Calculated properties

the Co-Fe-Pt compound CoFe2Pt in P4/mmm, tetragonal was studied in AM05 (remark: not the ground state), where its density of states within about 0.4 eV of the Fermi level equals 1.211 states/eV per atom and its largest spin moment on one atom equals 2.599 μB.
Within PET-OMat-S (machine-learned potential), the rubidium platinum germanide Rb2PtGe2 in P-3m1, trigonal (remark: without LO-TO splitting) is found to have a top optical phonon of 369 cm⁻¹.
cubic BaZrO3 was studied in PBEsol (remark: doubtful), where its static permittivity equals 58.3. Experimentally, BaZrO3 (Pm-3m) has a static permittivity of 43 (ceramic, at 1 MHz).
An atomically thin sheet of cadmium fluoride CdF2 was studied in PBEsol+D3, where its ionization potential equals 8.81 eV.
Within PET-MAD-S 1.6 (machine-learned potential), HgZn7Se4S4 in Pm (-1% biaxial strain in the (001) plane) is found to have a volume of 21.6 Å³ per atom.
MgCdHgSe3 in P3m1 was studied in r2SCAN, where its volume equals 28.3 Å³ per atom.
Within PET-OMAD-S (machine-learned potential), the strontium indium vanadium sulfide Sr2InVS6 in Pmm2, orthorhombic (remark: without LO-TO splitting) is found to have a top optical phonon of 453 cm⁻¹.
ZrSi3O8 in Cmmm, orthorhombic was studied in r2SCAN+D3(BJ)-ATM, where its volume equals 9.0 Å³ per atom.